MgB2C2 (Cmce)
functional: DFT (r2SCAN)
ρ_calc: 2.45 g cm⁻³
energy above the convex hull of competing phases: -111 meV per atom
atomisation energy per atom: 6.08 eV/atom

3R-NbS₂ (R3m)
functional: r²SCAN+rVV10
formation energy from the elements: -1.22 eV/atom
observed: NbS2 (phase not stated): formation enthalpy = -356 kJ/mol (298.15 K)

BaO₄Zn₃ (P2₁/m)
functional: r²SCAN+rVV10
ρ_calc: 5.40 g cm⁻³
energy above the convex hull of competing phases: 84 meV per atom
atomisation energy per atom: 4.24 eV/atom

ordered Ba₀.₅Sr₀.₅O₂ (C2/m)
functional: hybrid DFT (HSE06)
theoretical minimum direct energy gap: 4.71 eV
theoretical E_gap with SO coupling: 4.71 eV

Au₂B₄TaTi₂(001) surface (P2₁/m)
functional: DFT (r2SCAN)
surface energy γ: 1.09 J m-2

ordered ZrGe₀.₁₂₅Si₀.₈₇₅ (Cm)
functional: DFT (r2SCAN)
ρ_calc: 5.83 g cm⁻³
energy above the convex hull of competing phases: 3 meV per atom
atomisation energy per atom: 6.09 eV/atom
total density of states (TDOS) at E_F: 0.21 per eV per atom

Ga₂Hf₃Os₄ (I4/mmm)
functional: DFT (r2SCAN)
K_0: 229 GPa

O₂₆Pb₅Ru₈ (R3̄m)
functional: DFT (r2SCAN)
ρ_calc: 7.14 g cm⁻³
energy above the convex hull of competing phases: 17 meV per atom
atomisation energy per atom: 4.69 eV/atom
total density of states (TDOS) at E_F: 0.15 per eV per atom

Pt₆SiSr₂ (R3̄m)
functional: DFT (r2SCAN)
formation energy from the elements: -0.83 eV/atom

C₂UZr(101̄4) surface (R3̄m)
functional: DFT (r2SCAN)
remark: on (10−14), with the saddle 0.16 eV below the gas
ΔE‡_diss from NH₃(g) (r²SCAN): 0.00 eV

BiCoZr(110) surface (F4̄3m), spin polarization neglected
functional: DFT (r2SCAN)
ionization energy: 4.07 eV

Nb2WO8 (P21/m), (001) surface
functional: r²SCAN+rVV10
ionization energy: 8.61 eV

MgO₆WZn₂ (R3)
functional: DFT (r2SCAN)
net magnetic moment μ: 0.00 μB per atom

La₂O₃(201̄) surface (C2/m)
functional: DFT (r2SCAN)
ionization energy: 5.13 eV

O₆Sb₂Sr₃ (R3̄)
functional: DFT (r2SCAN)
shear modulus of elasticity: 36 GPa
Young's modulus (Y): 93 GPa

Cu₂HfSi₂ (I4/mmm)
functional: DFT (r2SCAN)
formation energy from the elements: -0.40 eV/atom